Calculated properties

r2SCAN gives a Zn atom (with a share of the trapped electrons; neighbours O at 1.91, 2.04 and 2.12 Å; nearest metal In at 2.48 Å; 2.24 Å from the defect) at interstitial H (charge -1; as a hydroxyl; nearest metals Zn at 2.2 Å, Zn at 2.4 Å, In at 2.8 Å, Ga at 2.9 Å and Zn at 3.1 Å) in amorphous InGaZnO₄ (remark: such values missed their lab check; a learned potential made the glass; metals trap two of the electrons, and in HSE06 such forms are almost never as stable as charge +1; includes a lasting rearrangement of the glass; the sign means little, as η is near 1) a ⁶⁷Zn quadrupolar coupling constant C_Q of 22.9 MHz and an EFG tensor asymmetry of 1.